First-principles data

Within DFT (r2SCAN), tetragonal RuIr6Cu [P4/mmm] is found to have a mean interband ε2 from 800 to 2500 nm of 105.
Within DFT (r2SCAN), tetragonal ZrRhIrGa [I-4m2] is found to have a colour CIELAB (L*) of 75, a colour CIELAB (a*) of -1, a colour CIELAB (b*) of -1 and a colour CIELAB (C*) of 1.
Within DFT (r2SCAN), monoclinic CaLa3Rh4O12 [Pm] is found to have a plasma frequency of 1.04 eV, a rms Fermi velocity of 1.19 ×10⁵ m/s, a resistivity times mean free path of 58.8 ×10⁻¹⁶ Ω m², a lowest plasma frequency of 0.73 eV, a highest plasma frequency of 1.36 eV and a resistivity times mean free path along best axis of 38.1 ×10⁻¹⁶ Ω m².
Within DFT (r2SCAN), tetragonal VMo5Al2 [P-4m2] is found to have a states at the Fermi level per eV per atom of its element (V 3d) of 0.51, a states at the Fermi level per eV per atom of its element (Mo 4d) of 0.34 and a states at the Fermi level per eV per atom of its element (Al 3p) of 0.058.